r2SCAN gives Sr2SnO4 (Pbam) a magnetization M of 0.00 μB/atom.

r2SCAN+rVV10 predicts that Mg2CoN2 (Cmme) has a magnetization M of 0.00 μB/atom.

r2SCAN predicts that Ti8Ru13Ge7 (P4/nmm) (remark: the magnetic order is undecided) has a magnetization M of 0.00 μB/atom.

r2SCAN predicts that Zr3Co4Al8 (Fm-3m) (remark: the magnetic order is undecided) has a magnetization M of 0.01 μB/atom.

vdW-DF3-opt2 predicts that BaPbI (R-3m) has a magnetization M of 0.00 μB/atom.

r2SCAN predicts that ScHf2CN2 (P4/nmm) has a magnetization M of 0.00 μB/atom.

r2SCAN predicts that Hf3Ru2Tl2 (I4/mmm) has a magnetization M of 0.00 μB/atom.

r2SCAN+rVV10 predicts that MgPd2Te6 (R-3) has a magnetization M of 0.00 μB/atom.